Simulation summary

When FrK2VO4 [I-42m] is calculated with r²SCAN, the r2SCAN gap without the coupling is 4.26 eV.
We ran r²SCAN on MnN3Na4 [C2/c] and found that its r2SCAN gap without the coupling is 1.72 eV.
We ran r²SCAN on Zr2Sb2S7 [Imm2] and found that its r2SCAN gap without the coupling is 1.12 eV.
We ran r²SCAN on CaCl9Ge2Rb3 [P-3m1] and found that its r2SCAN gap without the coupling is 2.76 eV.